Computed values

- dissociative electron capture by WO(OH)2 in the gas phase giving WO(OH) + OH⁻: CCSD(T)//ωB97X-D3(BJ) (remark: not checked against measurements) thermodynamic energy threshold E_thr at 0 K 3.53 eV
- Br atom loss on electron ionization of gaseous SbOBr3 leaving a rearranged SbOBr2⁺ cation and 2 free electrons: r2SCAN-D4//ωB97X-D3(BJ) (remark: not checked against measurements) thermodynamic energy threshold E_thr at 0 K 11.05 eV